| compound | space group | system | theory | remark | formation energy [eV] |
|---|---|---|---|---|---|
| BaLaNO | Pca21 | neutral N interstitial, 32-atom cell, from the pure elements | PBEsol+D3(BJ) | doubtful: it includes the strain energy of another functional's geometry | -0.09 |
| Ru2W2NbTa3 | Pmm2, orthorhombic | neutral point defect Nb_W, 32-atom cell, μ_i = μ_i(pure element) | TM | doubtful: it includes the strain energy of another functional's geometry | 0.08 |